Simulation summary

Q: What does PET-MAD-S 1.6 (machine-learned potential) give for AlZn (Cm, no. 8)?
A: The ΔHf is 0.0 eV atom⁻¹.

Q: What does PBE0 give for TiSi2O6 (C2, no. 5)?
A: The calculated VBM–CBM gap is 6.7 eV.

Task: estimate the DFT (LDA) result for kochkarite (PbBi4Te7) (P-3m1) (+2.4% uniaxial strain along [11-20]).
Answer: calculated minimum direct energy gap 0.211 eV
As measured, unstrained PbBi4Te7 (P-3m1) has a band gap of 0.2 eV.

Q: What does MACE-MPA-0 (machine-learned potential) give for Au2PbSnO4 (P-3m1)?
A: The bulk modulus is 66 GPa.

Task: estimate the DFT (r2SCAN) result for Cu2Ca3O4Cl2 (I4/mmm, no. 139) (ε_[001] = -1.2%, uniaxial).
Answer: average Poisson strain 0.123 %

Task: estimate the DFT-PBEsol result for AuNiPdSn (P3m1) (-1.2% biaxial strain in the (11-20) plane).
Answer: atomic volume 18 Å3/atom

Q: What does PBE+D3(BJ) give for ordered Li0.5K0.5Br (P4/mmm, no. 123)?
A: The calculated minimum direct energy gap is 3.491 eV.

Task: estimate the DFT (r2SCAN) result for Ga6N5P (P3m1, no. 156).
Answer: ΔHf -0.5 eV atom⁻¹